Calculated properties

PET-MAD predicts that the (101) surface of BaZn2Sb2 [Pnma] has a MLIP molecular adsorption energy of H2O (MLIP-relaxed structures) of -1.10 eV.